Within HISS, KFe2IO6 (R3) is found to have an average volume per atom of 13.1 Å³/atom.
SnAl$_4$Sb (P4/mmm) was studied in MACE-MPA-0 (machine-learned potential), where its enthalpy of formation equals 0.24 eV per atom.
Al$_6$P$_2$AsSb$_3$ (P3m1) (on the lattice of Ga6P2AsSb3) was studied in GW (G₀W₀@r2SCAN), where its calculated smallest direct gap equals 1.403 eV.
SnRh$_3$ (I4/mmm) was studied in SevenNet-l3i5 (machine-learned potential), where its wavenumber of the lowest-lying optical phonon at the Brillouin zone centre (negative if imaginary) equals 99.67 cm-1.
Within rVV10, InSbGeTe4 (R3m) is found to have an average volume per atom of 31.8 Å³/atom.
β-molybdenum digermanide (I4/mmm) was studied in HISS, where its calculated band gap equals 0.00 eV. In the lab, MoGe2 (phase not stated) shows a band gap of 0 eV (metallic, no gap).
Tl2HSeBr (P21/m) (-1.2% biaxial strain in the (001) plane) was studied in DFT-PBEsol, where its average volume per atom equals 26.0 Å³/atom.
PtRh2Ga (Cmmm) was studied in MS-PBEl, where its density of states within about 0.2 eV of the Fermi energy equals 0.715 states/eV per atom and its average Fermi velocity equals 4.988 10⁵ m/s.